Calculated properties

## intermediate species in the vapor-phase ligand exchange of WH(O)2Cl with BH3 producing WH2(O)2 and BH2Cl, on the singlet surface, new bonds made with the old ones still present
ωB97X-D3(BJ) results
B–Cl distance (bond formed in the reaction): 1.97 Å
Mayer bond order of the B–Cl bond formed in the reaction: 0.73